Computed values

HfFeCo4 intermetallic [F-43m] | hybrid DFT (HSE06) | calculated E_gap 0.00 eV
V3WGe8 [Immm] | DFT (r2SCAN) | calculated E_gap 0.00 eV